Computed values

Q: What does PBE+D3(BJ) give for VCl2 (C2/m) (+2.25% biaxial strain in the (001) plane, other dimensions held)?
A: The largest on-site spin moment is 2.409 Bohr magnetons, the elastic strain energy is 3.732 meV/atom and the average in-plane normal stress (+ tensile, − compressive) is 1.840 GPa.

Q: What does PBEsol give for ordered In0.8Ga0.2P0.6Sb0.4 (R3m) (-0.75% biaxial strain in the (0001) plane)?
A: The strain perpendicular to the (0001) plane is 0.455 %.

Q: What does LDA give for MoGeSi (I4mm) (-1.5% uniaxial strain along [001]) (remark: doubtful)?
A: The DOS within ~0.2 eV of EF is 0.100 states/eV per atom.

Q: What does PBEsol give for LiInO2 (P41212)?
A: The calculated density is 4.739 g/cm^3, the mean nearest-neighbor separation is 1.968 Å, the length of lattice vector a is 5.705 Å, the cell parameter along the c axis is 6.621 Å and the In-site bond length averaged over the 4 nearest neighbours is 2.064 Å.

Q: What does PBE give for Ni3Ga2Sb2 (C2/m) (+3% uniaxial strain along [100], other dimensions held)?
A: The DOS within ~0.2 eV of EF is 0.470 states/eV per atom, the elastic strain energy is 6.416 meV/atom and the longitudinal stress in uniaxial tension (+) or compression (−) is 4.054 GPa.

Task: estimate the PBE+D3(BJ) result for CuAlCl4 (P2/m) (-1.2% uniaxial strain along [100]).
Answer: electron effective mass m* 0.47 mₑ

Task: estimate the GW (G0W0 from PBE) result for ordered Cd0.5Zn0.5Se0.5Te0.5 (P3m1).
Answer: theoretical direct band gap 1.311 eV

Task: estimate the r2SCAN result for Ba2CdGe2O7 (P-421m) (on the lattice of Ba2ZnGe2O7).
Answer: mean nearest-neighbor separation 1.928 Å and Cd-site bond length averaged over the 4 nearest neighbours 2.133 Å

Task: estimate the LDA result for Ru2AsS (Pmm2).
Answer: DOS within ~0.2 eV of EF 0.507 states/eV per atom and Fermi-surface average of vF 3.659 10⁵ m/s

Q: What does r2SCAN+D3(BJ) give for GaB5N6 (P-62m) (-2.4% biaxial strain in the (11-20) plane, other dimensions held)?
A: The mean nearest-neighbor separation is 1.464 Å, the min. Ga–1NN distance is 1.736 Å and the longest Ga bond length in the first coordination shell is 1.737 Å.

Q: What does revPBE give for Pt2Si3 (P63/mmc) (-1.5% biaxial strain in the (0001) plane)?
A: The DOS within ~0.2 eV of EF is 0.306 states/eV per atom, the elastic strain energy is 7.282 meV/atom and the average in-plane normal stress (+ tensile, − compressive) is -4.769 GPa.

Task: estimate the r2SCAN result for ordered Ba0.5Sr0.5TiO3 (Pmm2).
Answer: length of lattice vector a 3.943 Å, unit cell dimension b 5.616 Å, cell parameter along the c axis 5.629 Å, calculated density 5.551 g/cm^3, mean nearest-neighbor separation 2.079 Å and min. O–1NN distance 1.891 Å

Task: estimate the RPBE result for delta-HfN.
Answer: DOS within ~0.2 eV of EF 0.320 states/eV per atom

Q: What does GLLB-SC give for Ge3Si3N8 (Imm2)?
A: The harmonic mean of the directional hole effective masses is 0.674 mₑ.

Q: What does LDA give for ordered Sn0.5Ge0.5Se0.5Te0.5 (Pmm2) (-0.75% biaxial strain in the (001) plane)?
A: The lowest optical phonon frequency at Γ (imaginary shown as negative) is 37.39 cm-1.

Task: estimate the optB86b-vdW result for ordered Hf0.5Ti0.5Ge (Cmmm).
Answer: theoretical bandgap 0.0 eV

Q: What does PBEsol give for PbCdSn2S4 (C2/m)?
A: The formation energy from the elements is -0.5 eV per atom.

Q: What does PBE give for RuIr (Pm-3m) (on the lattice of RuAl)?
A: The DOS within ~0.2 eV of EF is 1.816 states/eV per atom, the Fermi-surface average of vF is 3.331 10⁵ m/s, the degree of spin polarisation around EF is 10.00 %, the C11 is 15.55 GPa, the C12 is 622.5 GPa and the C44 is 241.5 GPa.

Task: estimate the PBEsol result for RuS2 (Pa-3) (on the lattice of FeS2).
Answer: mean nearest-neighbor separation 2.134 Å and Ru-site bond length averaged over the 6 nearest neighbours 2.231 Å

Task: estimate the HSE06@PBE result for Mg2PBr (P3m1) (-1.2% biaxial strain in the (0001) plane).
Answer: theoretical direct band gap 2.544 eV

Q: What does PBE give for Co2PI (P-6m2) (at 15 GPa)?
A: The DOS within ~0.2 eV of EF is 0.679 states/eV per atom and the Fermi-surface average of vF is 3.333 10⁵ m/s.

Task: estimate the PBEsol result for Cu2GaAl2 (P3m1) (at 6 GPa).
Answer: ΔV/V0 -4.832 %

Task: estimate the LDA result for L11 PdPt (+3% shear strain between [11-20] and [0001]).
Answer: mean nearest-neighbor separation 2.706 Å, min. Pd–1NN distance 2.706 Å and longest Pd bond length in the first coordination shell 2.773 Å

Q: What does PBE+D3(BJ) give for HfSnSSe3 (P3m1)?
A: The volume is 24 Å^3/atom.

Q: What does MACE-MPA-0+D3(BJ) (machine-learned potential) give for InGaSeTe (P-3m1) (+1% biaxial strain in the (0001) plane) (remark: without LO-TO splitting)?
A: The maximum zone-center phonon frequency (no LO-TO splitting) is 247 cm-1.

Task: estimate the PBE result for Cu2SSe (P-6m2) (at 3 GPa).
Answer: volume 18 Å^3/atom

Q: What does HSE06 give for a sheet of CrCl3 (+1% biaxial strain in its plane)?
A: The E_vac − E_VBM is 8.4 eV.

Task: estimate the RPBE result for a 2D form of WSeTe (remark: doubtful).
Answer: electron affinity (EA) 3.2 eV

Q: What does HSE06@PBE give for ordered Sn0.5Si0.5O2 (Fmmm) (at 6 GPa)?
A: The theoretical bandgap is 4.6 eV.

Q: What does PBEsol give for WNbCo6 (P4/mmm) (+3.6% biaxial strain in the (001) plane, other dimensions held)?
A: The DOS within ~0.2 eV of EF is 1.093 states/eV per atom, the elastic strain energy is 52.54 meV/atom and the average in-plane normal stress (+ tensile, − compressive) is 19.15 GPa.

Task: estimate the GFN1-xTB (tight binding) result for ordered In0.5Ga0.25Al0.25N (P3m1) (+0.5% biaxial strain in the (0001) plane).
Answer: volume 15 Å^3/atom

Q: What does SevenNet-0 (machine-learned potential) give for Mn2FeCo (P4/mmm)?
A: The bulk modulus B0 is 94 GPa.